Calculated properties

DFT-HSE06 run on stannite CuZn2GaS4 finished: theoretical minimum direct band gap = 2.69 eV